Simulation summary

monoclinic AgIn2NiBiSb [C2], at p = 4 GPa
functional: r²SCAN
near-Fermi-level density of states (DOS, window half-width ≈ 0.2 eV): 0.438 states/eV per atom

ZrRuGa [Imma]
functional: DFT-LDA
near-Fermi-level density of states (DOS, window half-width ≈ 0.2 eV): 1.016 states/eV per atom

trigonal intermetallic CoNi3Pt2 [P3m1]
functional: DFT-LDA
near-Fermi-level density of states (DOS, window half-width ≈ 0.2 eV): 1.520 states/eV per atom
spin polarisation near the Fermi level: -60.92 %
maximum spin magnetic moment on a single atom: 1.716 μ_B

B2 CoGa
functional: GGA-PBEsol
remark: doubtful: the average over energy may be far from the value at the Fermi level itself, and can even change the other way
near-Fermi-level density of states (DOS, window half-width ≈ 0.2 eV): 0.711 states/eV per atom
average vF: 2.634 10⁵ m/s

hexagonal TiRuGe (titanium ruthenium germanide) [P-6m2]
functional: HSE
near-Fermi-level density of states (DOS, window half-width ≈ 0.2 eV): 0.510 states/eV per atom
average vF: 4.656 10⁵ m/s

TiTaAlC [P-6m2]
functional: LDA+SOC
near-Fermi-level density of states (DOS, window half-width ≈ 0.2 eV): 0.363 states/eV per atom

trigonal ZrPtSe2Te2 [P3m1], ε_[11-20] = +0.75%, uniaxial
functional: optB88-vdW
near-Fermi-level density of states (DOS, window half-width ≈ 0.2 eV): 0.229 states/eV per atom

Pd4Mo [R-3m]
functional: GGA-PBEsol
near-Fermi-level density of states (DOS, window half-width ≈ 0.2 eV): 0.732 states/eV per atom
ħω_p (directional average): 4.087 eV
ωp (basal plane): 4.263 eV
bare c-axis plasma frequency ωp,c: 3.712 eV
bulk resistivity × MFP, directional mean: 12.34 10⁻¹⁶ Ω m²
(ρλ)_ab: 11.39 10⁻¹⁶ Ω m²

MgAl5 [P-6m2]
functional: GGA-PBEsol
near-Fermi-level density of states (DOS, window half-width ≈ 0.2 eV): 0.432 states/eV per atom
ħω_p (directional average): 9.560 eV
ωp (basal plane): 9.591 eV
bare c-axis plasma frequency ωp,c: 9.498 eV
bulk resistivity × MFP, directional mean: 6.901 10⁻¹⁶ Ω m²
(ρλ)_ab: 6.705 10⁻¹⁶ Ω m²

cubic AgCoP (silver cobalt phosphide) [F-43m], same cell size and shape as RhCoP
functional: WC
near-Fermi-level density of states (DOS, window half-width ≈ 0.2 eV): 0.835 states/eV per atom
average vF: 4.312 10⁵ m/s
maximum spin magnetic moment on a single atom: 0.000 μ_B

tetragonal ErRh2PtB (erbium rhodium platinum boride) [P4/mmm]
functional: HSE
near-Fermi-level density of states (DOS, window half-width ≈ 0.2 eV): 0.038 states/eV per atom
spin polarisation near the Fermi level: -1.53 %
maximum spin magnetic moment on a single atom: 3.006 μ_B

tetragonal intermetallic Mg2LiNi [P4/mmm]
functional: GGA-PBEsol
near-Fermi-level density of states (DOS, window half-width ≈ 0.2 eV): 0.584 states/eV per atom
G_Hill: 31.05 GPa
Young's modulus E in the Hill approximation: 78.77 GPa
elastic constant C11: 114.4 GPa
elastic constant C12: 12.65 GPa
elastic constant C13: 46.42 GPa

monoclinic Ba4Pb2BiAsSb2 [Pm], same cell size and shape as Ba4Hg2BiAsSb2
functional: GGA-PBEsol
near-Fermi-level density of states (DOS, window half-width ≈ 0.2 eV): 0.262 states/eV per atom

cubic intermetallic NbRuRhGa [F-43m]
functional: r²SCAN
near-Fermi-level density of states (DOS, window half-width ≈ 0.2 eV): 1.039 states/eV per atom
average vF: 2.326 10⁵ m/s

tetragonal HgSb2 (mercury antimonide) [I4122]
functional: HSE
near-Fermi-level density of states (DOS, window half-width ≈ 0.2 eV): 0.153 states/eV per atom

orthorhombic intermetallic TaVPt6 [Cmmm], under biaxial strain of +0.8% in the (001) plane
functional: HSE12s
near-Fermi-level density of states (DOS, window half-width ≈ 0.2 eV): 0.434 states/eV per atom
spin polarisation near the Fermi level: 17.76 %
maximum spin magnetic moment on a single atom: 1.905 μ_B
strain energy Es: 34.47 meV atom⁻¹
direction-averaged in-plane stress σip (positive for tension): 3.759 GPa

orthorhombic CuAsS [Pmn21]
functional: HSE
near-Fermi-level density of states (DOS, window half-width ≈ 0.2 eV): 0.262 states/eV per atom

hexagonal intermetallic YRh2Ga3 [P6/mmm]
functional: HSEsol
near-Fermi-level density of states (DOS, window half-width ≈ 0.2 eV): 0.430 states/eV per atom

orthorhombic intermetallic Ir2RhAl3 [Cmmm]
functional: PBEsol+SOC
remark: doubtful: the average over energy may be far from the value at the Fermi level itself, and can even change the other way
near-Fermi-level density of states (DOS, window half-width ≈ 0.2 eV): 0.331 states/eV per atom

Sc4AgAl3 [Pmmm]
functional: SOGGA
near-Fermi-level density of states (DOS, window half-width ≈ 0.2 eV): 0.690 states/eV per atom

Ir5Ni [P4/mmm], -2% biaxial strain in the (110) plane
functional: GGA-PBEsol
near-Fermi-level density of states (DOS, window half-width ≈ 0.2 eV): 0.994 states/eV per atom
strain energy Es: 21.57 meV atom⁻¹
direction-averaged in-plane stress σip (positive for tension): -13.44 GPa

trigonal intermetallic Ta2W3Ti4 [P-3m1]
functional: BEEF-vdW
remark: doubtful
near-Fermi-level density of states (DOS, window half-width ≈ 0.2 eV): 1.731 states/eV per atom

tetragonal intermetallic AgAl7 [P4/mmm]
functional: HSE
remark: doubtful
near-Fermi-level density of states (DOS, window half-width ≈ 0.2 eV): 0.311 states/eV per atom

tetragonal intermetallic MgAu2Ga [P4/mmm]
functional: GGA-PBEsol
near-Fermi-level density of states (DOS, window half-width ≈ 0.2 eV): 0.282 states/eV per atom
G_Hill: 15.62 GPa
Young's modulus E in the Hill approximation: 44.66 GPa
elastic constant C11: 151.8 GPa
elastic constant C12: 67.48 GPa
elastic constant C13: 96.85 GPa

tetragonal BaAg3Si (barium silver silicide) [I4mm]
functional: r²SCAN
near-Fermi-level density of states (DOS, window half-width ≈ 0.2 eV): 0.356 states/eV per atom

tetragonal W2B (tungsten boride) [I4/mcm], under biaxial strain of +1.5% in the (110) plane
functional: HSE
near-Fermi-level density of states (DOS, window half-width ≈ 0.2 eV): 0.432 states/eV per atom

cubic CaAlF6 (calcium aluminum fluoride) [Fm-3m], ε_[111] = +0.75%, uniaxial
functional: DFT-LDA
near-Fermi-level density of states (DOS, window half-width ≈ 0.2 eV): 1.274 states/eV per atom
strain energy Es: 0.042 meV atom⁻¹
axial stress under uniaxial loading (tensile positive): 0.121 GPa

tetragonal BeCdGe2Bi4 [I-4], same cell size and shape as BeCdSn2Bi4
functional: r2SCAN+SOC
near-Fermi-level density of states (DOS, window half-width ≈ 0.2 eV): 0.152 states/eV per atom

RuW3CN3 [Amm2]
functional: HSE
near-Fermi-level density of states (DOS, window half-width ≈ 0.2 eV): 0.261 states/eV per atom

orthorhombic TiGeSi [Imm2]
functional: WC
near-Fermi-level density of states (DOS, window half-width ≈ 0.2 eV): 0.519 states/eV per atom
average vF: 5.681 10⁵ m/s

orthorhombic BaAu2P4 (barium gold phosphide) [Immm], same cell size and shape as BaNi2P4
functional: GGA-PBEsol
near-Fermi-level density of states (DOS, window half-width ≈ 0.2 eV): 0.374 states/eV per atom

orthorhombic intermetallic ReRh2 [Cmcm], at p = 7.5 GPa
functional: GGA-PBEsol
near-Fermi-level density of states (DOS, window half-width ≈ 0.2 eV): 0.611 states/eV per atom